Computed values

## NbSi [Pnma]
r2SCAN results
cell volume per atom: 15 Å3/atom

## Be2SnGeAs4 [I-4]
r2SCAN results
cell volume per atom: 21 Å3/atom

## NiGeTeO6 [P-31c]
r2SCAN+U results
cell volume per atom: 11 Å3/atom

## triclinic Bi6ZrO12 [P1]
HSE06 results
cell volume per atom: 15 Å3/atom